First-principles data

## monoclinic TiNb5 (space group C2/m, #12), W_{Ti} defect, 1 in 4
HSE results
density of states within about 0.4 eV of the Fermi level: 1.111 states/eV per atom

## InGaSe2 (space group P4/mmm)
GAM results
density of states within about 0.4 eV of the Fermi level: 0.468 states/eV per atom

## cubic ScCoGa3 (space group Pm-3m, #221), Li_{Ga} defect (14-fold site), 1 in 18
r²SCAN results
density of states within about 0.4 eV of the Fermi level: 0.461 states/eV per atom

## 211 MAX phase Nb2AlC, Pd_{Nb} defect, 1 in 16
r²SCAN results
density of states within about 0.4 eV of the Fermi level: 0.371 states/eV per atom

## cubic V7Ru (space group Im-3m, #229)
r²SCAN results
density of states within about 0.4 eV of the Fermi level: 1.284 states/eV per atom

## Si4C3Ge (space group Amm2), P substituting for Ge, 1 in 4
GGA-PBEsol results
density of states within about 0.4 eV of the Fermi level: 0.135 states/eV per atom

## tetragonal SrRhAl4Si2 (space group P4/mmm, #123), Hg_{Al} defect, 1 in 16
optB88-vdW results
density of states within about 0.4 eV of the Fermi level: 0.241 states/eV per atom

## orthorhombic Sr2CuZn7 (space group C222, #21)
r²SCAN results
density of states within about 0.4 eV of the Fermi level: 0.477 states/eV per atom

## monoclinic IrRhPt4Al8 (space group P2/m, #10)
vdW-DF-C09 results
density of states within about 0.4 eV of the Fermi level: 0.165 states/eV per atom

## cubic MgPtIn (space group F-43m, #216)
r2SCAN+D3(BJ)-ATM results
density of states within about 0.4 eV of the Fermi level: 0.410 states/eV per atom

## tetragonal ZrPd14In (space group P4/mmm, #123), neutral V_{Pd} defect (site 2 of 5), 32-atom cell
GGA-PBEsol results
density of states within about 0.4 eV of the Fermi level: 1.048 states/eV per atom

## orthorhombic Mg2Pt4AlGa3 (space group Fmm2, #42)
BEEF-vdW results
density of states within about 0.4 eV of the Fermi level: 0.357 states/eV per atom

## triclinic BaIr8P4 (space group P-1, #2), Te_{P} defect, 1 in 8
TM results
density of states within about 0.4 eV of the Fermi level: 0.444 states/eV per atom

## Ba4AsSe2 (space group P21/m)
r²SCAN results
density of states within about 0.4 eV of the Fermi level: 0.545 states/eV per atom

## tetragonal LaZrGe (space group I4/mmm, #139)
LDA results
density of states within about 0.4 eV of the Fermi level: 1.267 states/eV per atom

## orthorhombic MgPt3 (space group Cmmm, #65), Cd_{Mg} defect, 1 in 8
GGA-PBEsol results
density of states within about 0.4 eV of the Fermi level: 0.661 states/eV per atom

## tetragonal TiNbSi2As2 (space group P4mm, #99)
TM results
density of states within about 0.4 eV of the Fermi level: 0.307 states/eV per atom

## triclinic Hf8C3N3 (space group P-1, #2), neutral V_{C} defect (site 1 of 2), 28-atom cell
MS1 results
density of states within about 0.4 eV of the Fermi level: 0.447 states/eV per atom

## tetragonal PrRu2P2 (space group I4/mmm, #139)
GGA-PBEsol results
density of states within about 0.4 eV of the Fermi level: 1.399 states/eV per atom
spin polarisation near the Fermi level: 67.37 %
largest spin moment on one atom: 1.931 μB

## tetragonal ScZrRuAg (space group P4mm, #99), neutral Sc_{Zr} defect, 32-atom cell
GGA-PBEsol results
density of states within about 0.4 eV of the Fermi level: 0.767 states/eV per atom

## tetragonal MgAgSn (space group I4/mmm, #139), Cu_{Ag} defect, 1 in 10
r2SCAN+rVV10 results
density of states within about 0.4 eV of the Fermi level: 0.342 states/eV per atom

## hexagonal niobium monoselenide (space group P-6m2, #187)
GGA-PBEsol results
density of states within about 0.4 eV of the Fermi level: 0.661 states/eV per atom
shear modulus (Hill average): 87.20 GPa
Young's modulus (Hill average): 222.8 GPa
elastic constant C11: 241.3 GPa
elastic constant C12: 101.0 GPa
elastic constant C13: 130.4 GPa

## monoclinic Y3Pt2Ni (space group P21/m, #11)
vdW-DF3-opt2 results
density of states within about 0.4 eV of the Fermi level: 0.655 states/eV per atom

## Nb5Si3 (space group Fmmm), Ir substituting for Si (10-fold site), 1 in 12
AM05 results
density of states within about 0.4 eV of the Fermi level: 0.474 states/eV per atom

## L10 VIr, Zn_{Ir} defect, 1 in 16
GGA-PBEsol results
density of states within about 0.4 eV of the Fermi level: 0.974 states/eV per atom

## triclinic MgScRuIrZn2 (space group P1, #1)
BLYP results
density of states within about 0.4 eV of the Fermi level: 0.480 states/eV per atom

## rhombohedral In4SnSe8 (space group R3m, #160)
GGA-PBEsol results
density of states within about 0.4 eV of the Fermi level: 0.413 states/eV per atom

## SrCu (space group Pnma)
BEEF-vdW results
density of states within about 0.4 eV of the Fermi level: 0.565 states/eV per atom

## trigonal LaNi4B (space group P-31m, #162), P_{B} defect, 1 in 6
GGA-PBEsol results
density of states within about 0.4 eV of the Fermi level: 0.579 states/eV per atom

## cubic CaYIr4 (space group F-43m, #216), neutral H_{i} defect, 24-atom cell
r2SCAN+SOC results
density of states within about 0.4 eV of the Fermi level: 0.731 states/eV per atom

## alpha-yttrium dicarbide, N_{C} defect, 1 in 16
GGA-PBEsol results
density of states within about 0.4 eV of the Fermi level: 0.253 states/eV per atom

## cubic ZrMn4In (space group F-43m, #216)
r2SCAN+rVV10 results
density of states within about 0.4 eV of the Fermi level: 0.581 states/eV per atom
spin polarisation near the Fermi level: -1.50 %
largest spin moment on one atom: 3.678 μB